Simulation summary

At the r²SCAN on r²SCAN+rVV10 geometries level, a surface N atom (bonded to 3 Al, and to Zn of the adsorbate; level with the adsorbate-free surface's top heavy atom) beside the adsorbed product of the step ZnEt2 → ZnEt* + Et* on clean (10-10)-oriented AlN surface (surface coverage 1.08 nm⁻²) (remark: the product may have lower forms) shows a ground-state QTAIM charge of N of -2.15 e and a final-state Bader charge of N, including the core-hole charge of -1.65 e.
According to r²SCAN on r²SCAN+rVV10 geometries, an N atom (in C6H19AlN3; bonded to 2 C and Al) of reacted Al(NMe2)3 (turned into C6H19AlN3 (with H from the slab, on Hf and O)) on a-HfO2 with OH coverage of 6.7 nm⁻² (surface coverage 0.84 nm⁻²) (remark: one small patch, and a learned potential made the glass; other products may be lower) has a ground-state QTAIM charge of N of -1.50 e, a final-state Bader charge of N, including the core-hole charge of -1.30 e and a ΔN_Bader of the adsorbate (core-hole state minus ground state, overestimates charge transfer) of 0.10.
According to r2SCAN meta-GGA, a Sn–Cd defect pair (Sn_Ga–Cd_Ga) in wurtzite GaN (No. 186) (charge 0, atom: N with 2 Ga at 1.91 Å, 1 Sn at 2.01 Å and 1 Cd at 2.21 Å, 2.0 Å from the defect) has a N Bader charge q (ground state) of -1.58 e and a N Bader charge variation ΔQ with respect to the perfect lattice of 0.03 e.